Computed values

With r²SCAN, we obtain for N at the O position (NO) in cubic Sc2O3 [Ia-3] (spin magnetic moments of 1 and 0 μB in charge states +2 and +1, respectively) (remark: such energies were too low in their lab check) a vertical emission energy if radiative (electron capture at charge +2) of 2.13 eV and a vertical photoionization energy (hole release from charge +2) of 2.31 eV.
Calculations on the Ge–Si oxidation reaction between HO2⁻ and the Ge(SiH3)(OH)2–SiH3 molecular cluster model of SiGe in aqueous solution (2 additional explicit water molecules, 1 M etchant, stepwise oxidation) with r2SCAN-D4/SMD//B3LYP-D4 (remark: this method missed its lab check) yield a Gibbs energy of the first transition state relative to the separated reactants (Si-O forms, 25 °C) of 17.6 kJ/mol, a Gibbs energy of the first intermediate relative to the separated reactants (with the bond whole, 25 °C) of -1.6 kJ/mol, a Gibbs energy of the second transition state relative to the separated reactants (Ge-Si breaks, 25 °C) of 10.1 kJ/mol, a Gibbs energy of the second intermediate relative to the separated reactants (with the bond broken and nothing in its place, 25 °C) of -8.5 kJ/mol and a Gibbs energy of the third transition state relative to the separated reactants (Ge-O forms and O-O breaks, 25 °C) of 0.3 kJ/mol.
Calculations on the band of the Si-O stretch of OH bonded to Si (one mode per cell) at the reacting site before the step O-H* + SiMe3(NMe2) → O-SiMe3* + HNMe2 on α-quartz SiO2(10-10) with 7.6 vicinal silanols per nm² (1.3 nm² cell) with HSE06-D3(BJ) (remark: such values missed their lab check in r2SCAN+rVV10; less sure, as it couples to atoms that were held) yield a harmonic wavenumber of 919 cm-1.
With harmonic transition-state theory on rev-vdW-DF2, we obtain for CHCCHCHCHCCH(ads) → CHCCHCHCHCC(ads) + H(ads) on the Rh(100) surface (remark: this method missed its lab check on barriers) a log10 of the forward rate constant in s⁻¹ (200 °C) of 5.1, a log10 of the forward rate constant in s⁻¹ (300 °C) of 6.6, a log10 of the forward rate constant in s⁻¹ (400 °C) of 7.6 and a log10 of the backward rate constant in s⁻¹ (300 °C, per site at unit coverages) of 7.3.
With r²SCAN, we obtain for a Zn atom (bonded to 4 O; 3.92 Å from the defect) at an O vacancy holding one H (charge -1; as H on metal; the missing O was bonded to 3 In and 1 Zn; nearest metals Zn at 1.7 Å, In at 1.9 Å, In at 2.7 Å, Zn at 3.1 Å and In at 3.2 Å) in amorphous In-Ga-Zn oxide (In:Ga:Zn = 5:1:6) (remark: not checked against measurements; a learned potential made the glass; metals trap two of the electrons, and in HSE06 such forms are almost never as stable as charge +1; without the cell's charged background, about 0.2 eV higher per unit of positive charge; with the core hole its sign may differ) an initial-state Zn 1s binding-energy shift (relative to its element's mean in the defect-free film) of -0.27 eV and an initial-state Zn 1s binding-energy shift (relative to the same atom without the defect) of 0.03 eV.
Calculations on Ti(0001) with N at the transition state for inward diffusion (N coverage 1.9 atoms/nm², between the most stable subsurface sites at depths of up to 2.15 Å and 2.15–4.3 Å) with rev-vdW-DF2 (remark: magnetic, but relaxed without spin) yield a height of N above the clean surface's top atoms of -1.68 Å, a distance from N to the nearest Ti of 1.96 Å and a Bader charge of N of -1.69 e.
Calculations on the band of the bend of SiH bonded to three Si (2 modes per cell) at the reacting site after the step AsH3(g) → AsH2* + H* (at an adatom and the nearest rest atom (bare Si and bare Si)) on bare Si(111)-2×2 with adatoms (lateral cell size 1.5 nm²) with r2SCAN+rVV10 (remark: not checked against measurements; the product may have lower forms) yield an infrared intensity (per cell, field normal to the surface) of 0.0 km/mol.
With PBEsol on r2SCAN geometries, we obtain for Au_{i} diffusion in hexagonal Ta2AlC [P6_3/mmc] (remark: not checked against measurements) a migration barrier (within the (001) plane) of 0.39 eV, a upper bound on the migration barrier (in all three dimensions) of 11.57 eV and a solution energy at the highest saddle (against bulk Au) of 1.59 eV.
With r2SCAN+rVV10, we obtain for the band of the C-C stretch of CH bonded to two C and Ru (the lower in wavenumber of 2 such; one mode per cell) at the reacting site after the step RuCp2 → Ru(C5H5)* + C5H5* on bare (111)-oriented Cu (lateral cell size 0.9 nm²) (remark: such values missed their lab check in r2SCAN+rVV10; the product may have lower forms) a harmonic wavenumber of 1118 cm-1 and a harmonic wavenumber with D in place of H of 1062 cm-1.
With r2SCAN on HSE06 geometries, we obtain for Nb at the Hf position next to an O-site vacancy (NbHf–VO) in baddeleyite-type HfO2 (charge 0, spin 1/2, on the O site with 4 Hf at a mean 2.20 Å, about C1 symmetry, nucleus: Hf with 6 O at 2.02 to 2.26 Å, 3.33 Å from the atom with the most spin) a net spin on the atom (in its Voronoi cell) of 0.001 electrons.
Calculations on the gas-phase formation of Ta(NH2)3I2 and HI from Ta(NH2)2I3 and NH3 by protonolysis with PBE0-D3(BJ)//ωB97X-D3(BJ) (remark: the same calculation in ωB97M-V missed its lab check on activation energies; the saddle lies below the separated products) yield an activation enthalpy at 298 K (from separated reactants, singlet path) of 12.3 kJ/mol.
Calculations on the reaction H2* + F* → HF* + H* on Ru/Si-terminated CsCl-type RuSi(110) precovered with 15.4 F per nm² (simulation cell of 0.97 nm² in the surface plane) with harmonic transition-state theory on r2SCAN+rVV10//rev-vdW-DF2 (remark: the same calculation in rev-vdW-DF2 missed its lab check on clean surfaces' barriers; the surface itself rearranges; the layer rearranges into a lower form than its reference; an adsorbed state may be short-lived; the layer has a lower arrangement that the search missed; the search may have missed a lower arrangement of the layer; may include a further rebuilding of the surface; the layer is metastable) yield a log10 of the forward rate constant in s⁻¹ (200 °C, per site at unit coverages) of 6.2, a log10 of the forward rate constant in s⁻¹ (300 °C, per site at unit coverages) of 7.4, a log10 of the forward rate constant in s⁻¹ (400 °C, per site at unit coverages) of 8.2 and a log10 of the backward rate constant in s⁻¹ (300 °C, per site at unit coverages) of 1.3.